Computed values

r²SCAN gives interstitial Li in amorphous WO3 (in charge state +1, mean value across supercells) (remark: not checked against measurements; a learned potential made the glass) an energy barrier to migrate 10 Å from the most stable site of 0.87 eV. HSE06 on r2SCAN geometries gives an extra Mo atom in amorphous Si2N2O (charge +1, mean over cells) (remark: not checked against measurements; a learned potential made the glass; the guest binds to a flaw of the glass in some cells; an electronic state is unsure) an energy barrier to migrate 10 Å from the most stable site of 3.20 eV. r2SCAN+rVV10 on r2SCAN geometries gives interstitial Ru in amorphous Nb2O5 (in charge state +3, mean value across supercells) (remark: not checked against measurements; a learned potential made the glass) an energy barrier to migrate 10 Å from the most stable site of 2.24 eV. HSE06 on r2SCAN geometries gives a single interstitial Li atom in a-SiBCN:H with 8% H (in charge state +1, mean value across supercells) (remark: not checked against measurements; the glass is a bond-switching model; the guest binds to a flaw of the glass in some cells) an energy barrier to migrate 10 Å from the most stable site of 1.23 eV. r2SCAN+rVV10 on r2SCAN geometries gives interstitial Y in amorphous InGaZnO4 (in charge state +3, mean value across supercells) (remark: not checked against measurements; a learned potential made the glass) an energy barrier to migrate 10 Å from the most stable site of 3.58 eV. PBEsol on r2SCAN geometries predicts that a single Ru impurity atom in amorphous BN with sp² bonding (in charge state +1, mean value across supercells) (remark: not checked against measurements; the glass is a bond-switching model; a saddle is unconfirmed) has an energy barrier to migrate 10 Å from the most stable site of 2.08 eV. r²SCAN gives an isolated Li atom dissolved in low-density a-SiO2 (in charge state +1, mean value across supercells) (remark: not checked against measurements; the glass is a bond-switching model) an energy barrier to migrate 10 Å from the most stable site of 0.64 eV. PBEsol on r2SCAN geometries predicts that an extra Rh atom in fluorosilicate glass (SiOF) with 7% F (charge 0, mean over cells) (remark: not checked against measurements; the glass is a bond-switching model) has an energy barrier to migrate 10 Å from the most stable site of 0.96 eV.